InGaTe2 [P-3m1, No. 164] by PET-OMAD-S+D3(BJ) (machine-learned potential) (remark: without LO-TO splitting) => highest-frequency Γ mode without LO–TO splitting 250 cm^-1
In2GaP3 [Imm2, No. 44] by r2SCAN => cell volume per atom 23.8 Å³ per atom